DFT results

| Compound | System | Theory | Remark | Activation energy (Ea) relative to the adsorbed reactant state [eV] | Transition-state energy referenced to the vapour-phase reactant [eV] | Difference in gas-referenced transition-state energy between the covered and clean surfaces (covered − clean) [eV] |
|---|---|---|---|---|---|---|
| reaction TiCpCl3* → Ti(cyclo[CCHCHCHCH])Cl3* + H* on Si-terminated C54-TiSi2(111) precovered with 5.1 I per nm² | 1.36 nm² cell | r2SCAN+rVV10//rev-vdW-DF2 | the same calculation in rev-vdW-DF2 missed its lab check on clean surfaces' barriers; the barrier may be too high, as the path starts above the reactants' lowest state; the surface itself rearranges; the layer rearranges into a higher form than its reference, and a lower one may exist | 1.83 | 1.21 | 0.78 |